Simulation summary

compound  symmetry  case  theory  remark  result
Al(CH3)3Cl_ads + CoCl_ads → Al(CH3)2Cl_ads + Co(CH3)Cl_ads over Co(0001)  -  -  RPBE//rev-vdW-DF2  a bond is so stretched that an adsorbate may be little more than its pieces; the barrier may be far too high, as the path may not begin at the reactant's lowest pose; only an estimate, as no saddle converged; a reactant or product has no intact minimum  activation barrier from reactants adsorbed at infinite separation 0.85 eV
a-GaZnO (Ga:Zn = 1:5)  -  O atom (bonded to 1 Ga and 3 Zn; 3.81 Å from the defect) at interstitial H (charge +1; as a hydroxyl; nearest metals Zn at 2.5 Å, Ga at 2.5 Å, Zn at 2.5 Å, Zn at 2.6 Å and Zn at 2.7 Å)  LAK on r2SCAN geometries  such values missed their lab check; a learned potential made the glass  electric quadrupole coupling constant C_Q of the O-17 nucleus -2.74 MHz
V_O–Se complex near the a-SiO2/a-InGaZnO4 interface  -  1.3 Å into the amorphous InGaZnO4 from interface 1  r2SCAN meta-GGA  one site in one model; one charge is only metastable; the glass itself may hold the carrier; the passivant doesn't stay bonded at the defect; includes a wider rearrangement of the stack; an unsure charge correction; the same calculation in HSE06 missed its lab check  Fermi level above the amorphous InGaZnO4 VBM at which charge states +5 and +4 have equal formation energy -0.19 eV
the reaction Zr(CH3)2Cp2(g) + 3 SiH2I2(g) → ZrSi2(s) + CpH(g) + SiI4(g) + 7/2 C2H4(g) + 2 HI(g)  -  -  r2SCAN+rVV10//rev-vdW-DF2  this method missed its lab check, putting depositions too far uphill  ΔE_elec of reaction 2.82 eV; reaction free energy at 200 °C with each gas at 1 bar 0.66 eV; reaction free energy at 300 °C with each gas at 1 bar 0.20 eV; reaction free energy at 400 °C with each gas at 1 bar -0.25 eV
reaction NiCp2* → Ni(Cp)* + (Cp)* on Ni(111)  -  -  RPBE//rev-vdW-DF2  the path may rise further; only an estimate, as no saddle converged  energy barrier for the surface reaction from the adsorbed initial state 0.67 eV; energy of the activated complex relative to the reactant in the gas phase 0.72 eV
Si–N scission by H3PO4(aq) at Si(NH2)2-NH in cyclo-Si(NH2)2NH(SiH2NH)3 (Si3N4 cluster model)  -  3 further explicit waters, etchant at 1 mol/L, associative path  LC-ωPBE-D3(BJ)/SMD//B3LYP-D4  this method missed its lab check; the change with temperature is unreliable; ωB97M-V's Si-N barriers are far below those from measured etch rates  per-bond log10 TST rate (rate in s⁻¹) for 1 M etchant at T = 80 °C 8.1; per-bond log10 TST rate (rate in s⁻¹) for 1 M etchant at T = 160 °C 7.9
clean β-Ga2O3(010) slab  -  surface O atom (bonded to Ga, and to Si of the adsorbate; 1.2 Å above the adsorbate-free surface's top heavy atom) beside reacted Si2Cl6 (split into Cl4Si2 (on O) and 2 × Cl (on Ga)), coverage 0.73 per nm²  r2SCAN ΔSCF on r2SCAN+rVV10 geometries  its lab check passed, but had no case like this; the surface is metastable, as it has a lower form; other products may be lower  O 1s core-level binding energy (CLBE, from the surface's pre-adsorption vacuum level, aligned to one measured peak) 536.51 eV; O 1s chemical shift referenced to the substrate's own O 1s line 0.17 eV; initial-state term of ΔEB(O 1s) relative to the substrate line -0.30 eV; ΔBE_final(O 1s) vs. substrate peak 0.47 eV
a-GaZnO (Ga:Zn = 1:1)  -  O atom (bonded to 2 Ga and 1 Zn; 3.72 Å from the defect) at an O vacancy (charge +2; the missing O was bonded to 3 Ga; nearest metals Ga at 1.8 Å, Ga at 1.8 Å, Ga at 2.3 Å, Zn at 3.3 Å and Zn at 3.4 Å)  HSE06 on r2SCAN geometries  such values missed their lab check; a learned potential made the glass; includes a lasting rearrangement of the glass  electric quadrupole coupling constant C_Q of the O-17 nucleus 4.93 MHz
acetylacetone (enol) adsorbed on α-cristobalite SiO2(101) with 4.9 Cl per nm²  -  coverage 0.61 per nm², intact  HSE06-D3//r2SCAN+rVV10  not checked against measurements  adsorption energy (negative if bound) -0.47 eV
Si2CN4  Aea2  interstitial Ni, with the pure elements as reservoirs  HSE06 hybrid DFT  a lower state may be missing; a hybrid suits this metal reservoir poorly; not checked against measurements  midgap formation energy 1.67 eV; ground-state defect charge for EF − EV = Eg/2 1 e; ΔEf(q = +2) with the Fermi energy at the VBM -2.67 eV; ΔEf(q = +1) with the Fermi energy at the VBM -1.22 eV; ΔEf(q = 0) with the Fermi energy at the VBM 2.09 eV; ΔEf(q = -1) with the Fermi energy at the VBM 6.17 eV
β-Si3N4  P63/m  O on N's site next to a vacancy of N, on the N site with 3 Si neighbours at a mean 1.73 Å and the N site with 3 Si neighbours at a mean 1.74 Å, net spin 0 μB at charge -2 and 1 μB at charge -3  DD-r2SCAN  -  mass-weighted displacement ΔQ between charge states -2 and -3 2.01 amu^½ Å; ΔR_max between charge states -2 and -3 0.20 Å
ZrCp(NMe2)3 adsorbed on GaN(0001), with NH2 on three in four of the top Ga atoms and NH3 on the rest  -  coverage 0.95 per nm², intact  r2SCAN+rVV10  not checked against measurements; the slab has an unscreened polarization field  adsorption energy (negative if bound) -0.80 eV